First-principles data

orthorhombic LaCo₃Si₂ (space group Imma, orthorhombic) by DFT (r2SCAN) -> volume-normalized absorption cross section of a small nanosphere in water (400–700 nm) 16 μm²/μm³, volume-normalized absorption cross section of a small nanosphere in water (700–1350 nm) 5.0 μm²/μm³
Ag4Te (space group I4/m) by DFT (r2SCAN) -> R(450 nm) 54 %, R(550 nm) 55 %, R(633 nm) 50 %, R(650 nm) 49 %
cubic Rb₃BiS₃ (space group P2₁3, cubic) by r2SCAN+rVV10 -> DOS-weighted average of E − E_VBM over occupied S 3p states -0.87 eV
tetragonal Rb₂KInF₆ (space group I4/m, tetragonal) by DFT (r2SCAN) -> electron eff. mass (ab plane) 0.58 m_0, electron m* (∥ c) 0.59 m_0
orthorhombic ZrTaGa (space group Fmmm, orthorhombic) by DFT (r2SCAN) -> principal component of the electric field gradient at the zirconium site 9.40 ×10²¹ V/m², EFG asymmetry parameter η at the Zr site 0.34, magnitude of CQ(Zr) 40.0 MHz, maximum zirconium nuclear quadrupole resonance (NQR) frequency 11.7 MHz, principal component of the electric field gradient at the tantalum site -4.85 ×10²¹ V/m², EFG asymmetry parameter η at the Ta site 0.20
orthorhombic TlAuPuTe₃ (space group Cmcm, orthorhombic) by r2SCAN+rVV10 -> conduction-band effective mass 11.00 m_0
monoclinic Ba₄AuI₂Br (space group P2/m, monoclinic) by r2SCAN+rVV10 -> ρ × λ (worst axis) 63.1 ×10⁻¹⁶ Ω m²
Sc2IrO6 (space group P42/mnm) by hybrid DFT (HSE06) -> calculated energy gap 1.52 eV
ZrCoGe (space group Pnma) by DFT (r2SCAN) -> d ln μ/d ln V of the magnetic moment μ 2.36, K 148 GPa
trigonal ordered ZrSb₀.₅As₀.₂₅P₀.₂₅ (space group P-3m1, trigonal) by DFT (r2SCAN) -> B0 117 GPa
YCoGe3 (space group I4mm) by DFT (r2SCAN) -> cell volume per atom 17.5 Å^3/atom
tetragonal Sr(OH)Cl·2H₂O (space group P4/nmm, tetragonal) by r2SCAN+rVV10 shifted to the HSE06 gap -> refractive index n (λ → ∞) 1.62, optical dielectric constant 2.64, real refractive index (589 nm) 1.64, long-wavelength refractive-index anisotropy 0.007, birefringence Δn at 589 nm 0.009, Abbe coefficient 63
monoclinic Ni₂P₅O₁₅ (space group P2/c, monoclinic) by r2SCAN+U -> magnetic polarization J 0.22 T, degree of spin polarisation at the Fermi energy -100 %
monoclinic Na₂PaTaN₄ (space group P2/m, monoclinic) by DFT (r2SCAN) -> conduction-band effective mass 0.78 m_0
cubic EuAl₂ (space group Fd-3m, cubic) by DFT (r2SCAN) -> largest sphere-integrated spin magnetic moment 6.86 μ_B
BaSrPt2As2 (space group P-3m1) by r2SCAN+rVV10 -> unscreened free-electron (Drude) plasma energy 4.60 eV, smallest principal Drude plasma energy ħω_p 1.30 eV, lowest plasmon frequency 3.20 eV, transparency window width above the plasmon energy 0.00 eV, Q_LSP (−ε′/ε″) at 633 nm 0.64, solar absorptivity of the opaque material 50 %
tetragonal YPd₅Te (space group P4/mmm, tetragonal) by DFT (r2SCAN) -> density of states at the Fermi energy including spin-orbit interaction 0.39 per eV per atom
Ni3Co3Te2O16 (space group Cm) by hybrid DFT (HSE06) -> largest magnitude of the magnetisation integrated over one Ni-centred atomic sphere 0.82 μ_B, largest magnitude of the magnetisation integrated over one O-centred atomic sphere 0.18 μ_B, largest magnitude of the magnetisation integrated over one Co-centred atomic sphere 0.12 μ_B
orthorhombic ScCoIr (space group Imma, orthorhombic) by DFT (r2SCAN) -> magnetic polarization J 0.44 T, degree of spin polarisation at the Fermi energy -32 %
tetragonal Y₂Pt₄CuGe₃ (space group P-4m2, tetragonal) by DFT (r2SCAN) -> density of states at the Fermi energy including spin-orbit interaction 0.48 per eV per atom
tetragonal TaRh (space group P4/mmm, tetragonal) by DFT (r2SCAN) -> density of electronic states at εF 0.71 per eV per atom
monoclinic KAl₂Br₇ (space group P2₁/c, monoclinic) by r2SCAN+rVV10 -> Bader volume averaged over K sites 22.2 Å3, Bader volume averaged over Al sites 5.3 Å3, Bader volume averaged over Br sites 41.5 Å3
HfNi4 (space group P4/mmm) by DFT (r2SCAN) -> ΔEf -0.36 eV atom⁻¹
ZnGa2Al (space group P4/mmm) by DFT (r2SCAN) -> Zn 3d PDOS at EF (states/eV/Zn atom) 0.012, Ga 4s PDOS at EF (states/eV/Ga atom) 0.12, Ga 4p PDOS at EF (states/eV/Ga atom) 0.25, Al 3p PDOS at EF (states/eV/Al atom) 0.23